gaseous HfCl2⁺, doublet, cation of: hafnium dichloride by ωB97X-D3(BJ) => zero-point vibrational energy (ZPVE) 0.062 eV
diamond-cubic Ge (#227), diffusion of interstitial Ta, path: the lowest for long-range travel, charge +1 by HSE06 => migration energy ΔEm 1.12 eV
free-standing (0001) film of 4 cation layers cut from hexagonal (P-3m1) La2O3, indexed on a 3.9 × 3.9 × 6.1 Å cell, 2×2 cell, with 3 H2O taken up on each face per 53 Å² cell by PBEsol on r2SCAN+rVV10 geometries (remark: the same calculation in r2SCAN+rVV10 missed its lab check; the film left that phase as it relaxed, and what it became depends on the search; the phase may yet survive in DFT) => average adsorption energy E_ads per H₂O molecule, referenced to the clean slab (negative if favourable) -1.342 eV
TiN (#225), Co dissolved, rich limits set by the pure elements or spontaneous vacancies, ignoring other compounds by r2SCAN (remark: not checked against measurements) => equilibrium interstitial diffusion activation energy Q in the Ti-rich limit, measured from its lowest-energy site 4.44 eV, equilibrium interstitial diffusion activation energy Q in the N-rich limit, measured from its lowest-energy site 6.66 eV
amorphous Al2O3 with 7.2 OH per nm², C atom (in C2H5Zn; bonded to 2 H, C and Zn) of reacted ZnEt2 (split into C2H5Zn (on O) and C2H5 (on Al)), coverage 0.45 per nm² by HSE06 ΔSCF on r2SCAN+rVV10 geometries (remark: not checked against measurements; one small patch, and a learned potential made the glass; the surface is metastable, as it has a lower form; other products may be lower) => core-level C 1s binding-energy shift (relative to C bonded to 2 H, C and Zn in gaseous ZnEt2) -0.97 eV
Al substituted at the Ir position in non-crystalline Ir₄₅Ta₅₅, mean over sites by RPBE on r2SCAN geometries (remark: not checked against measurements; a learned potential made the glass; only 2 sites gave a value) => substitution energy with bulk Al and bulk Ir as reference states 0.09 eV
substitutional chlorine impurity (Cl_O) in amorphous In-Ga-Zn-O of composition In:Ga:Zn = 1:2:1, at an O site originally bonded to Ga at 1.86 Å, In at 2.06 Å, In at 2.16 Å, Fermi level at the conduction band minimum, against ½Cl2 and ½O2 by HSE06 (remark: a learned potential made the glass; not checked against measurements; one site in one model; may include the glass's own relaxation) => formation energy at charge +1 1.96 eV
tetragonal BaTiO₃, Mo replacing Ba by DD-RSH-CAM (remark: the perfect host is probably unstable at 0 K) => emission FWHM at room temperature for electron capture in charge state +4 0.79 eV
SiH₂N(CH₃)₂ on Si-terminated CoSi₂(111) by RPBE//rev-vdW-DF2 (remark: the same calculation in rev-vdW-DF2 missed its lab check) => energy of formation from CH₄(g), NH₃(g), SiH₄(g) and H₂(g) 1.36 eV
amorphous HfO₂ with a surface OH concentration of 6.7 × 10¹⁴ cm⁻², etch step *Hf + *OH + HF(g) + H2O(g) → *Hf-F + H2O(g) + H2O(g) (HF turning OH into H2O, with H2O as the proton's relay), 1.19 nm² cell by ωB97M-V//r2SCAN+rVV10 (remark: not checked against measurements; one patch of a glass that a learned potential made) => total co-adsorption energy of the two molecules in the initial state, negative for binding -1.60 eV, energy of the separated products relative to the separated reactants -0.54 eV, energy of reaction at the most favorable site found, from isolated reactants to desorbed products -0.73 eV, energy of the adsorbed product state with respect to the separated reactants -1.68 eV
polar orthorhombic (Pca21) HfO2 with In on 6.25% of the cation sites and Nb on 6.25% of the cation sites, stress-free, one quasi-random Hf28In2Nb2O64 cell, single domain, axis 1 the long one and 3 along the polarization as counted from fluorite by LDA (remark: not checked against measurements) => C44 93 GPa, C55 96 GPa, C66 137 GPa
wurtzite AlN co-doped with Be (25% of cation sites) and Sn (25% of cation sites), stress-free, one quasi-random Al24Be12Sn12N48 cell, single domain by PBEsol (remark: the same calculation in r2SCAN+rVV10 missed its lab check) => piezoelectric charge constant d33 7.6 pm/V, piezoelectric charge constant d31 -3.4 pm/V, piezoelectric charge constant d15 -3.2 pm/V, d33,f of a substrate-clamped film along the c axis 5.33 pm/V
4H-SiC(0001), with one OH on each top Si atom, O atom (bonded to O of the surface; accepting 2 H bonds from O) of adsorbed atomic O, coverage 1.02 per nm² by PBEsol ΔSCF on r2SCAN+rVV10 geometries (remark: not checked against measurements; an idealized termination; at best metastable, as a reacted form is lower; less sure, as electrons probably drifted into a level that the hole pulls down) => O 1s chemical shift referenced to the oxygen atom bonded to 2 H in the free H₂O molecule -3.60 eV
P substituting for Ni at the (110) twin boundary in MnP-type NiSi, substituting for Ni 2.9 Å from the boundary plane, one solute atom per 0.68 nm² by r2SCAN (remark: not checked against measurements) => solute segregation energy, referenced to a substitutional site in bulk NiSi (negative values favour segregation) -0.61 eV
fluorinated m-ZrO₂(-111) with 18.0 F/nm², reaction Zr(NMe2)2* + 2 F* → Zr vacancy + ZrF2(NMe2)2(g) at a top Zr atom (originally bonded to already come out onto the surface, 6.4 Å from its site, and has 6 F), in a rebuilt form of the surface, 1.33 nm² cell by RPBE//r2SCAN+rVV10 (remark: not checked against measurements; includes a rearrangement of the surface; the surface has many rebuilt forms, and lower ones may exist; the surface is metastable, as it has a lower form) => E_des of the etch product 0.30 eV
otherwise clean Si₀.₅Ge₀.₅(001)-(2×1) coherently strained to Si (−2.0% strain), reaction SiH2Cl* → SiHCl* + H* (decomposition of an adsorbed fragment; the group's H moves to a surface Si atom that is two bonds from its site, and its Si atom bonds to a surface Ge atom that is two bonds from its site) at the two atoms of one dimer (Si-SiH2Cl and Si-Cl), 2.36 nm² cell by rev-vdW-DF2//r2SCAN+rVV10 (remark: not checked against measurements; one random arrangement of the alloy) => reaction energy for forming the product at the most favourable site found -0.47 eV
reaction Rh(acac)(CO)* → Rh(CO)* + acac* on Si-terminated MnP-type RhSi(011) (axes b < a < c), acac: acetylacetonate by optB88-vdW//rev-vdW-DF2 (remark: the same calculation in rev-vdW-DF2 missed its lab check) => activation energy from the adsorbed reactant 0.97 eV
MgAg2In (Fm-3m) by PBEsol + Boltzmann transport with electron-phonon scattering (remark: the same calculation in r2SCAN missed its lab check; the lattice has imaginary phonons at 295 K in one or more functionals) => intrinsic (phonon-limited) resistivity ρ at 295 K 6.33 μΩ-cm, electron mean free path λ at 295 K, from the ρλ product and the phonon-limited resistivity 18.7 nm
an adlayer of Me-amd on Al/Rh-terminated RhAl(110), 1.77 nm² cell, Me-amd: N,N'-dimethylacetamidinate by rev-vdW-DF2 (remark: not checked against measurements) => ΔEf per adsorbate at θ = 0.6 nm⁻² (ref. CH₄(g), NH₃(g), H₂(g)) 3.13 eV, ΔEf per adsorbate at θ = 1.1 nm⁻² (ref. CH₄(g), NH₃(g), H₂(g)) 3.15 eV, ΔEf per adsorbate at θ = 1.7 nm⁻² (ref. CH₄(g), NH₃(g), H₂(g)) 3.17 eV, ΔEf per adsorbate at θ = 2.3 nm⁻² (ref. CH₄(g), NH₃(g), H₂(g)) 3.19 eV, ΔEf per adsorbate at θ = 2.8 nm⁻² (ref. CH₄(g), NH₃(g), H₂(g)) 3.23 eV, ΔEf per adsorbate at θ = 3.4 nm⁻² (ref. CH₄(g), NH₃(g), H₂(g)) 3.26 eV
an O vacancy in amorphous In-Ga-Zn oxide (In:Ga:Zn = 2:3:1), 174-atom sample no. 6 by r2SCAN (remark: a learned potential made the glass; not checked against measurements) => average site energy over all O sites, referenced to the lowest-energy configuration found, q = +2, local relaxation only 1.94 eV, width (σ) of the energy distribution over all O sites, q = +2, each only locally relaxed 0.97 eV
α-quartz SiO₂, Al–C defect pair (Al_{Si}–C_{Si}), charge -1, atom: O with 1 C at 1.32 Å and 1 Al at 1.77 Å, 1.3 Å from the defect by PBEsol ΔSCF on r2SCAN geometries (remark: such values missed their lab check) => O 1s core-electron binding energy shift (ΔCEBE) relative to the pristine lattice -1.42 eV
Al (Fm-3m), under a constant hydrostatic pressure of 4 GPa, in tension along [100], other stresses relaxed, stress and strain counted from the hydrostatic state by r2SCAN (remark: past the first instability in r2SCAN) => true stress in tension at 35% strain 19.3 GPa, true stress in tension at 37.5% strain 19.2 GPa, true stress in tension at 40% strain 18.9 GPa
clean cubic TaN(100) in a distorted geometry, F atom (bonded to Ta of the surface) of reacted HF (split into F (on Ta) and H (on Ta)), coverage 0.65 per nm² by r2SCAN ΔSCF on r2SCAN+rVV10 geometries (remark: its lab check passed, but had no case like this; the thin slab distorts; the surface is metastable, as it has a lower form; the slab is probably too thin, so it may be 0.4 eV off; other products may be lower) => BE(F 1s) relative to the Fermi edge with single-line experimental calibration 684.29 eV
Cl-doped Σ9 (221)[1-10] symmetric tilt grain boundary in bcc Mo, one solute atom per 0.89 nm² by RPBE (remark: the same calculation in r2SCAN missed its lab check) => solute segregation energy to the lowest-energy site from a substitutional site in bulk Mo (negative if bound) -1.99 eV
amorphous In-Ga-Zn oxide (In:Ga:Zn = 1:3:6), Zn atom (neighbours O at 1.94, 1.94, 2.02 and 2.27 Å; nearest metal Ga at 3.01 Å; 4.87 Å from the defect) at an O vacancy (charge +1; the missing O was bonded to 1 Ga and 2 Zn; nearest metals Zn at 1.6 Å, Ga at 1.8 Å, Zn at 2.4 Å, Zn at 2.6 Å and Ga at 2.8 Å) by r2SCAN (remark: not checked against measurements; a learned potential made the glass; the isotropic part lacks core polarization; this form is never the stable one in HSE06) => contact hyperfine coupling to the Zn-67 nucleus 7.9 MHz, principal value of A(⁶⁷Zn) with the smallest magnitude 6.6 MHz, ⁶⁷Zn hyperfine principal value (intermediate in magnitude) 7.8 MHz, principal ⁶⁷Zn HFCC (largest in magnitude) 9.2 MHz
bare amorphous InGaZnO4, surface Ga atom (bonded to H and 3 O; 1.9 Å below the adsorbate-free surface's top heavy atom) beside reacted SiH(NMe2)3 (split into C6H18N3Si (on O and Zn) and H (on Ga)), coverage 0.86 per nm² by PBEsol ΔSCF on r2SCAN+rVV10 geometries (remark: its lab check passed, but had no case like this; one small patch, and a learned potential made the glass; its calibration, in a metal, may not carry over; other products may be lower) => Ga 2p3/2 core-level binding energy (CLBE, from the surface's pre-adsorption vacuum level, aligned to one measured peak) 1122.64 eV
amorphous phase of In-Ga-Zn-O with 3:1:2 cation stoichiometry, O atom (bonded to 2 In and 1 Ga; 3.17 Å from the defect) at an O vacancy (charge 0; the missing O was bonded to 4 In; nearest metals In at 1.7 Å, In at 2.1 Å, In at 2.2 Å, In at 2.4 Å and Ga at 3.4 Å) by LAK on r2SCAN geometries (remark: such values missed their lab check; a learned potential made the glass; includes a lasting rearrangement of the glass) => C_Q(¹⁷O) 4.29 MHz
D023 Al₃Zr, D023 structure by r2SCAN+SOC + Boltzmann transport (remark: the same calculation in r2SCAN missed its lab check) => ρph along the a axis at 673 K 21.5 μΩ-cm, c-axis phonon-limited resistivity at 673 K 42.4 μΩ-cm, direction-averaged phonon-limited resistivity at 673 K 25.7 μΩ-cm
one Ne atom on free-standing monolayer h-BN with a six-atom hole (one ring) whose 6 rim atoms each carry one H, at the transition state for passing through by r2SCAN+rVV10 (remark: within the noise) => imaginary frequency along the reaction coordinate with the sheet fixed 72 cm^-1
amorphous InGaO_x (In/Ga = 1/1), O atom (bonded to 1 In and 2 Ga; 3.67 Å from the defect) at an O vacancy (charge +2; the missing O was bonded to 2 In and 1 Ga; nearest metals In at 2.1 Å, Ga at 2.5 Å, In at 2.6 Å, In at 3.2 Å and In at 3.3 Å) by r2SCAN (remark: not checked against measurements; a learned potential made the glass; includes a lasting rearrangement of the glass; without the cell's charged background, about 0.2 eV higher per unit of positive charge; with the core hole its sign may differ) => O 1s binding energy shift in the initial-state approximation, relative to the O mean in the pristine film 0.36 eV, initial-state O 1s core-level shift (CLS) from the same atom's binding energy in the pristine structure -0.07 eV
clean Cu(111), isopropoxodimethylaluminium adsorbed on a full inhibitor layer of acetic acid (bound by AcOH → C2H3O2* + ½ H2; 6.7 per nm²), less one molecule per cell,, 1.48 nm² cell by r2SCAN+rVV10 => nearest-neighbor distance from the molecule's C to surface Cu 2.33 Å, minimum interatomic distance between Al of the adsorbed molecule and O of the inhibitor layer 1.83 Å, elevation of the precursor's Al above the highest non-hydrogen atom of the undisturbed layer 0.1 Å, net Bader charge of the adsorbed molecule 0.21 e
[MnF₅]2− in water, square pyramidal, quintet by B3LYP-D4/C-PCM with no outer waters => ZPE 22.6 kJ/mol, harmonic symmetric stretching wavenumber νs(Mn–ligand) 512 cm^-1, coordination number of Mn 5